Calculated properties

When thermal ALD of Ti5Si3 on Si/Ti-terminated Ti5Si3(0001) from TiCl4, then Si3H8 (doses: 10 Pa for 2 s then 100 Pa for 10 s, with 5 s purges) is calculated with a mean-field microkinetic model on RPBE//rev-vdW-DF2 (worse than guessing on published processes) (remark: this model missed its lab check; some by-products' volatility is assumed; etching; that may be false, as this functional puts deposition too far uphill; the amount may depend on the film's assumed reach; etching may be this functional's error), the net Si growth per cycle (400 °C) is -5.6 atoms/nm² and the net Ti growth per cycle (400 °C) is -9.4 atoms/nm².

When thermal ALD of TiSi2 on Si/Ti-terminated C54-TiSi2(131) (axes a < b < c) from TiF4, then Si2Cl6, then H2 (doses: 10 Pa for 2 s then 100 Pa for 10 s then 100 Pa for 10 s, with 5 s purges) is calculated with a mean-field microkinetic model on RPBE//rev-vdW-DF2 (worse than guessing on published processes) (remark: this model missed its lab check; some by-products' volatility is assumed; etching; that may be false, as this functional puts deposition too far uphill), the net Si growth per cycle (400 °C) is -0.48 atoms/nm² and the net Ti growth per cycle (400 °C) is -0.24 atoms/nm².

We ran a mean-field microkinetic model on RPBE//rev-vdW-DF2 (worse than guessing on published processes) on the WSi2 film grown by thermal ALD from successive W(C6H6)2, SiH4 and H2 exposures, in that order, on Si-terminated tetragonal-phase WSi2(112) (doses: 10 Pa for 2 s then 100 Pa for 10 s then 100 Pa for 10 s, with 5 s purges) (remark: this model missed its lab check; the model has no sink for the precursor's carbon, so any that stays limits growth; saturation is unsure, as dense layers rebuild the surface; no growth of WSi2; that may be false, as this functional puts deposition too far uphill) and found that its net Si growth per cycle (400 °C) is 0.013 atoms/nm² and its net W growth per cycle (400 °C) is 0.0066 atoms/nm².

When thermal ALD of ZrSi2 on Si-terminated ZrSi2(021) (axes c < a < b) from Zr(CH3)2Cp2, then SiCl4, then H2 (doses: 10 Pa for 2 s then 100 Pa for 10 s then 100 Pa for 10 s, with 5 s purges) is calculated with a mean-field microkinetic model on r2SCAN+rVV10//rev-vdW-DF2 (worse than guessing on published processes) (remark: this model missed its lab check; the model has no sink for the precursor's carbon, so any that stays limits growth; some by-products' volatility is assumed; no growth of ZrSi2, with solid SiC favoured; that may be false, as this functional puts deposition too far uphill), the net Si growth per cycle (100 °C) is 0.00 atoms/nm², the net Zr growth per cycle (100 °C) is 0.00 atoms/nm², the net Si growth per cycle (400 °C) is 0.019 atoms/nm² and the net Zr growth per cycle (400 °C) is -0.0059 atoms/nm².